[RPBE//r2SCAN+rVV10] α-cristobalite SiO2(101) with 4.9 single silanols per nm², reaction O-Si(SiCl3)Cl2* + H2O + NH3 → O-Si(SiCl3)Cl(OH)* + NH3·HCl (co-reactant's ligand exchange; following O-H* + Si2Cl6 → O-Si(SiCl3)Cl2* + HCl; the grafted Si is bonded to one O of the surface; SiCl3 = trichlorosilyl), 1.63 nm² cell (remark: r2SCAN+rVV10 missed its lab check on barriers): E_a (from the adsorbed state) = 0.40 eV, TS energy relative to isolated reactants = -0.29 eV, reverse activation energy relative to the adsorbed products = 0.87 eV